Computed values

| Crystal | Symmetry | System | Method | Remark | Result |
|---|---|---|---|---|---|
| La2RhAuZn | P21/m | 197Au Mössbauer spectrum | r²SCAN | - | quadrupole splitting ΔEQ of Au -2.09 mm/s; Vzz(Au) -17.2 ×10²¹ V/m²; Au-site field-gradient asymmetry parameter 0.96 |
| Tl3La2NpSe6 | C2/m | - | r²SCAN+rVV10 shifted to the HSE06 gap | - | optical birefringence at 589 nm 0.392 |
| Ag2Ta4O11 | R-3c | neutral Ta vacancy, site 6b at 0 0 0, Ta-rich | r²SCAN | ends as Ag on Ta's site beside a vacancy of Ag | ΔEf 14.08 eV |
| In₂Cu₂TeS₃ | C2, monoclinic | N_{S} center, site 2b, x/a = 0, y/b = 0.2, z/c = 0.5 | DD-RSH-CAM | - | (0/−) thermodynamic transition level above the valence band edge 0.94 eV; (0/−) thermodynamic transition level below the conduction band edge 0.40 eV |
| InAuSr₃ | C2/m, monoclinic | - | r²SCAN | - | total DOS at the Fermi energy calculated with SOC 0.60 per eV per atom |
| Al0.5625Ga0.4375P0.25Sb0.75/In0.0625Al0.9375As0.9375Sb0.0625 on InP(110) | - | - | HSE06 with spin–orbit coupling | the electron barrier from the first layer into the second and hole barrier from the first layer into the second missed their lab checks | conduction band discontinuity ΔEc (positive if higher in In₀.₀₆₂₅Al₀.₉₃₇₅As₀.₉₃₇₅Sb₀.₀₆₂₅) -0.132 eV |
| FeNbTa | Ima2, orthorhombic | - | r²SCAN | - | Weiss constant θ 387 K; lowest magnon velocity 57 km s⁻¹ |
| scheelite-type TcKO₄ | - | Mo_{Tc} center, at the allowed chemical potentials that minimize its formation energy | r²SCAN with HSE06 band edges | further charges may be stable | E_form at the VBM (q = +1) 0.20 eV |
| Ag3Au | Pmmm | - | r²SCAN | - | Vzz(Au) -6.09 ×10²¹ V/m²; Au-site field-gradient asymmetry parameter 0.61; absolute value of the nuclear quadrupole coupling constant of gold 80.5 MHz; frequency of the uppermost Au NQR line 42.7 MHz |
| double perovskite ScSr₂SbO₆ | P2₁/c, monoclinic | Va_{Sc} center, at the allowed chemical potentials that minimize its formation energy | r²SCAN with HSE06 band edges | - | E_form at the VBM (q = +3) 2.56 eV |
| Fm-3m Au(111) on Cmcm InPO4(011) | - | - | r²SCAN+rVV10 | - | interface dipole potential step ΔV -1.09 eV |
| IrRhRuMo | Pmmm, orthorhombic | - | r²SCAN | - | Rh-site field-gradient asymmetry parameter 0.46; Vzz(Ir) 3.07 ×10²¹ V/m²; Ir-site field-gradient asymmetry parameter 0.25 |
| MoMnPt6 | P4/mmm | - | r²SCAN with spin–orbit coupling | - | magnetocrystalline anisotropy constant 0.65 MJ/m³; magnetocrystalline anisotropy (MCA) 0.50 meV per magnetic atom; μ₀H_a 2.9 T; magnetic hardness parameter κ 1.62; theoretical limit of the magnetic energy product (BH)_max 62 kJ/m³ |
| Ti4Fe5Zn | P4/mmm | - | r²SCAN | - | bandwidth of the spin-wave dispersion 802 meV; spin-wave stiffness coefficient 1740 meV Å²; micromagnetic exchange stiffness 27 pJ/m |
| AuBS₂ | C2/c, monoclinic | - | r²SCAN+rVV10 and r²SCAN | - | electron polaron effective mass 1.5 m_e |
| MnNaAsO₄ | Pnma, orthorhombic | - | r²SCAN with spin–orbit coupling | - | local orbital moment on Mn for spin quantisation along the a axis 0.001 Bohr magnetons; mL(Mn) with spins along the c direction 0.002 Bohr magnetons |
| In₂Ba₂O₅ | Ima2, orthorhombic | Inᵢ center | r²SCAN with HSE06 band edges | further charges may be stable | (3+/+) thermodynamic transition level below the conduction band edge 0.48 eV |
| NiAg₂GeS₄ | P1, triclinic | - | r²SCAN | - | electron mass 15° off the [101̄] direction 1.9 m_e; effective electron mass at 20° to the b* axis 6.8 m_e; electron mass 13° off the [111] direction 8.6 m_e |
| glassy Sb₂₂Te₆₅Se₁₃ (at.%) | - | - | r²SCAN with HSE06's shift | - | computed Tauc bandgap Eg 0.863 eV; n (λ = 1550 nm) 4.114 |
| CaLaY2 | R-3m | - | r²SCAN | - | Vzz(La) -1.98 ×10²¹ V/m²; La-site field-gradient asymmetry parameter 0.00 |
| RhPdO₃ | Cmmm, orthorhombic | - | HSE06 | - | largest unsigned sphere-projected magnetic moment among oxygen sites 0.31 Bohr magnetons; largest unsigned sphere-projected magnetic moment among rhodium sites 0.31 Bohr magnetons |
| Pm-3m ScRh3(100) on Cm B4C(010) | - | - | r²SCAN+rVV10 | - | shortest interatomic distance across the interface 1.97 Å; interface dipole potential step ΔV 0.04 eV |
| junction between AlAs and In₀.₃₇₅Al₀.₄₃₇₅Ga₀.₁₈₇₅P, (001) orientation, at the in-plane lattice constant of GaAs | - | - | HSE06 with spin–orbit coupling | - | conduction band discontinuity ΔEc (positive if higher in In₀.₃₇₅Al₀.₄₃₇₅Ga₀.₁₈₇₅P) 0.063 eV |
| ZnPtNiHf | I4̄m2, tetragonal | - | r²SCAN | - | Vzz(Hf) -0.26 ×10²¹ V/m²; absolute value of the nuclear quadrupole coupling constant of hafnium 21.2 MHz; frequency of the uppermost Hf NQR line 4.55 MHz |